gaseous Ru(CO)3(tBu-dad)⁻, doublet, anion of: tricarbonyl(1,4-di-tert-butyl-1,4-diazabutadiene)ruthenium
functional: ωB97X-D3(BJ)
net Hirshfeld charge on the Ru atom: 0.26 e
least positive net Hirshfeld charge on one coordinated CO: -0.26 e
most positive Hirshfeld fragment charge of any coordinated CO: -0.20 e
Hirshfeld charge on the 1,4-di-tert-butyl-1,4-diazabutadiene ligand: -0.52 e
Hirshfeld spin population ρ$_{spin}$(Ru): 0.03
minimum Hirshfeld spin population on a single CO ligand: -0.01

gaseous RuMeF2, name: difluoro(methyl)ruthenium
functional: ωB97X-D3(BJ)
net Hirshfeld charge on the Ru atom: 0.68 e
Hirshfeld charge of the methyl ligand: -0.06 e
charge on each fluorine atom by Hirshfeld partitioning: -0.31 e
Hirshfeld spin population ρ$_{spin}$(Ru): 2.62
Hirshfeld spin population of the methyl group: 0.01
unpaired spin population on each fluorine from Hirshfeld analysis: 0.18

gaseous Ru(CO)3(PH3)⁻, doublet, anion of: tricarbonyl(phosphine)ruthenium
functional: ωB97X-D3(BJ)
net Hirshfeld charge on the Ru atom: 0.00 e
least positive net Hirshfeld charge on one coordinated CO: -0.32 e
most positive Hirshfeld fragment charge of any coordinated CO: -0.27 e
Hirshfeld fragment charge q(phosphine): -0.09 e
Hirshfeld spin population ρ$_{spin}$(Ru): 0.55
minimum Hirshfeld spin population on a single CO ligand: 0.06

gaseous RuHCl3⁻, doublet, anion of: trichlorohydridoruthenium
functional: ωB97X-D3(BJ)
remark: a ground state's spin is unsure
net Hirshfeld charge on the Ru atom: 0.26 e
net Hirshfeld charge on the H atom: -0.09 e
lowest Cl Hirshfeld atomic charge: -0.41 e
highest Hirshfeld charge on any Cl atom: -0.34 e
Hirshfeld spin population ρ$_{spin}$(Ru): 0.82
Hirshfeld spin population ρ$_{spin}$(H): -0.01